{"formula": "Sr2CrSnO6", "sg": "C2/m", "xc": "r2SCAN+U", "mean local plus induced spin moment per Cr atom [Bohr magnetons]": 2}